DFT results

trigonal ordered Rb0.5K0.5HgAs [No. 164]
functional: r2SCAN+rVV10
real part of the dielectric constant at a wavelength of 633 nm: 8.7
imaginary permittivity ε″ at 633 nm: 4.8

orthorhombic Sn2Pt5Rh [No. 55]
functional: r²SCAN
real part of the dielectric constant at a wavelength of 633 nm: 5.8
imaginary permittivity ε″ at 633 nm: 46

tetragonal Ga4Au3Sr2Ge [No. 115]
functional: r²SCAN
real part of the dielectric constant at a wavelength of 633 nm: -11
imaginary permittivity ε″ at 633 nm: 17

tetragonal PdRh2CaC [No. 123]
functional: r²SCAN
real part of the dielectric constant at a wavelength of 633 nm: -1.5
imaginary permittivity ε″ at 633 nm: 21